With optB88-vdW, we obtain for HfScW2VMo [Cm] a formation enthalpy of -0.1 eV atom⁻¹.

With PBEsol, we obtain for Br1 Cl5 Cs2 Pb1 Sn1 [#123] a formation enthalpy of -1.5 eV atom⁻¹.

With PBE, we obtain for Al1 As4 B4 Sb1 [#8] a formation enthalpy of 0.1 eV atom⁻¹.

With LAK, we obtain for Ag1 Cu1 P8 Sn4 Tl2 [#5] (remark: doubtful: it includes the strain energy of another functional's geometry) a formation enthalpy of 0.0 eV atom⁻¹.

Calculations on Cd1 Mg2 O3 [#71] with rVV10 (remark: doubtful: it includes the strain energy of another functional's geometry) yield a formation enthalpy of -2.3 eV atom⁻¹.

With PBEsol, we obtain for ordered Mg₀.₁₂₅Cd₀.₈₇₅S₀.₅Te₀.₂₅Se₀.₂₅ [#6] a formation enthalpy of -0.6 eV atom⁻¹.

Calculations on marcasite ferrous disulfide [#58] with PBEsol yield a formation enthalpy of -0.7 eV atom⁻¹. Experiment gives it a formation enthalpy of -169.4 kJ/mol, or -0.5852 eV/atom (marcasite, 298 K).

Calculations on B4 Th1 W1 [#65] with PET-OMat-S (machine-learned potential) yield a formation enthalpy of -0.5 eV atom⁻¹.

Calculations on Ag2LiCl2Br [P3m1] with PBE+D3 (remark: doubtful: it includes the strain energy of another functional's geometry) yield a formation enthalpy of -1.0 eV atom⁻¹.

Calculations on ordered Hf₀.₂₅Zr₀.₇₅Al₃ [#38] with PBE yield a formation enthalpy of -0.5 eV atom⁻¹.

With PET-OMat-S (machine-learned potential), we obtain for ordered Cs₀.₅Li₀.₅Br₀.₇₅Cl₀.₂₅ [#99] a formation enthalpy of -1.9 eV atom⁻¹.

With RPBE, we obtain for Co1 Ru1 Si2 V2 [#31] (remark: doubtful: it includes the strain energy of another functional's geometry) a formation enthalpy of -0.5 eV atom⁻¹.